Al1 Bi2 Fe1 O6 (space group R3, No. 146), +2.4% biaxial strain in the (11-20) plane, other dimensions held
functional: revTPSS
remark: doubtful
electron band mass: 6.07 m₀

Al1 As5 Ga6 P2 (space group R3m, No. 160), -1% uniaxial strain along [0001]
functional: DFT-PBEsol
electron band mass: 0.07 m₀

K1 La1 O6 Ti2 (space group P4/mmm, No. 123), on the lattice of KLaHf2O6
functional: AM05
remark: doubtful
electron band mass: 0.70 m₀

Ba1 O6 Sr1 Zr2 (space group Pmm2, No. 25)
functional: DFT-PBEsol
electron band mass: 0.57 m₀

GeSe2 (space group P6222)
functional: r2SCAN+rVV10
electron band mass: 0.09 m₀

Cd2 Te3 Zn1 (space group Imm2, No. 44), -1% biaxial strain in the (010) plane
functional: PW91
electron band mass: 0.07 m₀

ordered Hf0.25Zr0.75O2 (space group Amm2, No. 38), +1% biaxial strain in the (010) plane, other dimensions held
functional: DFT (r2SCAN)
electron band mass: 0.89 m₀

ordered Ga1.5Al0.5O3 (space group Cm, No. 8)
functional: DFT-PBE
electron band mass: 0.26 m₀